Computed values

Compound & System & Functional & Remark & d(Ru–H) [angstrom] & d_min(Ru–Ru) [angstrom] & Longest Ru–Ru bond length [angstrom] \\
\hline
Ru(0001), with a quarter layer of O in hcp hollows (2×2) & surface Ru atom (bonded to H and 9 Ru; 1.2 Å below the adsorbate-free surface's top heavy atom) beside reacted ZnEt2 (split into C2H5Zn (on Ru) and C2H5 (on Ru)), coverage 0.57 per nm² & r²SCAN+rVV10 & other products may be lower & 2.01 & 2.56 & 2.72 \\